optB88-vdW gives Sc₁₅SnO₂₄ in C2, #5 a highest spin magnetic moment among all atomic sites of 0.330 μB. HSE06 gives the (112̄0) surface plane of RbLaSe₂ in R3̄m, #166 (13.2 Å thick film) a calculated energy gap of 2.83 eV. r²SCAN predicts that the (112̄0) surface plane of Pd₃Au₂In₂Sn in R3m, #160 (11.1 Å thick film) (remark: doubtful: the cells may differ in a second way, such as a distortion that only some of them made, so their differences needn't come from the stated change) has a N(E) within ~0.2 eV of EF of 0.339 states/eV per atom. PBEsol gives the (100) surface of Pd8Al2Sb in C2/m (13.2 Å film) a WF of 4.58 eV.